{"compound": "bare Al(111)", "system": "ordered monolayer of the amine C8H19N (R-NH2 → RNH2*, R = octyl), 3.63 molecules per nm², 1 per cell", "method": "optB88-vdW on rev-vdW-DF2 geometries", "remark": "not checked against measurements; noisy by about 0.05 eV", "work function of the unfunctionalized surface [eV]": 4.22}
{"compound": "β-Si3N4", "system": "V(N)-Hf(Si) complex, charge 0, spin 1/2, on the N site with 3 Si at a mean 1.73 Å, about Cs symmetry, nucleus: N with 2 Si at 1.71 Å and 1 Hf at 2.07 Å, 2.07 Å from the atom with the most spin", "method": "DFT-HSE06", "a_iso(¹⁴N) [MHz]": 0.89, "¹⁴N anisotropic hyperfine constant b (A∥ = a + 2b) [MHz]": 2.42, "integrated spin magnetization in the atom's Voronoi volume [electrons]": 0.052, "net s-electron spin within the atom's projector augmented-wave sphere [electrons]": 0.001, "integrated p spin density inside the atomic PAW sphere [electrons]": 0.027}
{"compound": "alpha-GaN", "system": "Mg(Ga)-Fe(Ga) complex, charge 0, spin 2, about Cs symmetry, nucleus: Ga with 4 N at 1.94 to 1.96 Å, 3.21 Å from the atom with the most spin, mean of 2 alike", "method": "r²SCAN on HSE06 geometries", "remark": "the isotropic part lacks core polarization; in a test radical the isotropic part was over 25% off the all-electron value", "isotropic hf interaction constant a of ⁶⁹Ga [MHz]": 11.3, "⁶⁹Ga anisotropic hyperfine parameter b (A∥ = a + 2b) [MHz]": 1.48}
{"compound": "ordered Hf0.5Zr0.5O2", "space_group": "#7", "system": "Ta(Hf)-Sr(Hf) complex, polar orthorhombic phase, Hf and Zr in alternate (001) planes, charge -2, spin 1/2, about C1 symmetry, nucleus: Ta with 7 O at 2.02 to 2.33 Å, part of the defect and with the most spin", "method": "PBEsol on HSE06 geometries", "integrated spin magnetization in the atom's Voronoi volume [electrons]": 0.536}